Simulation summary

According to DFT (r2SCAN), the N-N pair (N off-centre on a vacant Ni site) in NiSi (Pnma) (MnP type structure, 96-site supercell, 5.44 Å apart, on lattice sites 4.08 Å apart, sharing no host neighbours, each N beside 3 Si and 1 Ni) has an off-center displacement of N (higher of 2 different values) of 1.04 angstrom.